Cr2Cl3Br3, two-dimensional (2D) nanosheet
functional: RPBE+U
remark: doubtful
ionization energy: 6.79 eV

Sr2Li2CTe (100) (Pmn2_1), 8.2 Å film
functional: HSE06@PBE
ionization energy: 2.78 eV

wurtzite AlSb (11-20) (P6_3mc), 8.7 Å film
functional: DFT-r2SCAN
ionization energy: 5.31 eV
experimental value: AlSb (phase not stated): ionisation energy 5.22 eV (photothreshold)

CdZnO2 (Pmc21), (010) surface, 18.0 Å film
functional: revPBE
ionization energy: 5.36 eV

AlY2ScO6 (11-20) (P-6m2), 3.5 Å film
functional: r2SCAN+D3(BJ)
ionization energy: 6.11 eV

zinc-blende AlAs (110), 18.2 Å film
functional: DFT (LDA)
ionization energy: 5.51 eV
experimental value: AlAs (F-43m): ionisation energy 6 eV

LuLaO3 (11-20) (P3m1), 3.8 Å film
functional: DFT-PBE
ionization energy: 4.57 eV

BaCaF4 (R-3m), (11-20) surface, 8.3 Å film
functional: optB88-vdW
ionization energy: 6.72 eV

MoAsF (R3m), two-dimensional (2D) nanosheet, 3 layers
functional: PBE+D3(BJ)
remark: doubtful
ionization energy: 5.73 eV

PtTiSiGe (100) (Pmn2_1), 3.7 Å film
functional: DFT-PBE
ionization energy: 4.14 eV

halite (NaCl), (001) facet, 5.6 Å film
functional: DFT-PBEsol
ionization energy: 6.83 eV
experimental value: NaCl (Fm-3m): ionisation energy 8.54 eV (photoelectric threshold)

orthorhombic tridymite (SiO2) (C222_1), (110) facet, 13.1 Å film
functional: r2SCAN+D3(BJ)
ionization energy: 7.24 eV
experimental value: SiO2 (amorphous): ionisation energy 9.4 eV

rutile GeO2 (P42/mnm), (001) surface, 10.2 Å film
functional: DFT-r2SCAN
ionization energy: 7.24 eV

GaCuBr4 (P2/m), two-dimensional (2D) nanosheet, 2 layers
functional: DFT (LDA)
ionization energy: 5.49 eV

TiSiC2 (P63mc), (11-20) surface, 8.1 Å film
functional: DFT (LDA)
ionization energy: 4.59 eV

TlI, two-dimensional (2D) nanosheet
functional: DFT-r2SCAN
ionization energy: 5.59 eV

Zn2STe (11-20) (R3m), 4.0 Å film
functional: revTPSS
ionization energy: 5.75 eV

Bi2PV3C6, two-dimensional (2D) nanosheet
functional: DFT-PBEsol
remark: doubtful
ionization energy: 5.92 eV

B2AlN3 (100) (I-4m2), 4.1 Å film
functional: DFT-PBE
ionization energy: 5.25 eV

Hf2ZrS2Se4, Nb substituting for Hf (next to 1 S and 5 Se) in a sheet, 1 in 6
functional: DFT-HSE06
ionization energy: 5.87 eV

HgCd2S2Te (11-20) (P3m1), 8.6 Å film
functional: HSEsol
ionization energy: 6.14 eV

orthorhombic Ag2SO4 (001), 15.3 Å film
functional: DFT (LDA)
ionization energy: 6.31 eV

Ge2BiSbTe5 (010) (Cm), 12.3 Å film
functional: DFT-HSE06
remark: doubtful: differences from other cells or methods may come from unequal k-meshes, smearings or other settings
ionization energy: 5.11 eV

CdSnI3Br (Cm), sheet, 1 layer
functional: PBE0@PBE
remark: doubtful
ionization energy: 6.60 eV

rhombohedral NbNaO3 (11-20) (R3c), 8.2 Å film
functional: DFT-PBEsol
ionization energy: 6.86 eV

ZrHf2S4Te2 (C2/m), two-dimensional (2D) nanosheet, 1 layer
functional: HSE06@PBE
ionization energy: 5.98 eV

PbSnSe2 (R-3m), (11-20) surface, 4.3 Å film
functional: DFT-PBE
ionization energy: 4.68 eV

NbYO4 (100) (P2_1), 5.1 Å film
functional: DFT-PBEsol
ionization energy: 6.79 eV

Al2GaAs3 (100) (Imm2), 12.1 Å film
functional: DFT-PBEsol
ionization energy: 5.22 eV

BiSbTe3 (R3m), two-dimensional (2D) nanosheet, 2 layers
functional: PBE+D3(BJ)
remark: doubtful
ionization energy: 4.86 eV

zinc-blende AlN (110), 18.5 Å film
functional: HSE06@PBE
ionization energy: 6.58 eV
experimental value: AlN (P63mc): ionisation energy 9.5 eV (air-exposed epitaxial film, unchanged after sputter and anneal, synchrotron ARUPS)

Bi2Sb2SeTe5 (Cm), two-dimensional (2D) nanosheet, 1 layer
functional: DFT-HSE06
remark: doubtful
ionization energy: 5.36 eV